Mg substituting for In in Zn3InGaO6 (R3m) (1 in 4) was studied in PET-OMat-S (machine-learned potential), where its ΔE_sub equals -1.00 eV. 3C-SiC (F-43m) was studied in r2SCAN meta-GGA, where its calculated band gap E_g equals 1.73 eV. As measured, it has a band gap of 2.2 eV (β (cubic, diamond-type)). Within PW91, ordered W0.5Mo0.5Se0.5Te1.5 (C2/m) (remark: doubtful) is found to have a conduction-band effective mass of 0.56 mₑ. A neutral B monovacancy in AlB2P3 (Cmc2_1) (calculated in a cell of 72 atoms) was studied in DFT (PBE) (remark: doubtful), where its total spin magnetic moment of the cell equals 0.991 Bohr magnetons. TiGeSi2N4O2 (P1) was studied in DFT (PBEsol) (remark: doubtful: it includes the strain energy of another functional's geometry), where its enthalpy of formation equals -1.41 eV per atom. Within DFT (PBE), Al substituting for Ni in Mn3Ni3AsP2 (P-6) (1 in 9) (remark: not the ground state) is found to have a mean density of states in a window of roughly ±0.4 eV centred on E_F of 0.703 states/eV per atom, a spin polarisation near the Fermi level of -32.11 % and a largest on-site spin moment of 2.495 Bohr magnetons. Within DFT-LDA, Ga3BP4 (P-43m) (remark: doubtful: it includes the strain energy of another functional's geometry) is found to have an energy relative to the composition-weighted average of GaP and BP in their F-43m forms of 132.0 meV atom⁻¹. Within DFT (PBE), the (010) surface plane of ordered PbZr0.5Ti0.5O3 (Amm2) (4.0 Å thick layer) is found to have a CBM depth below vacuum of 3.44 eV.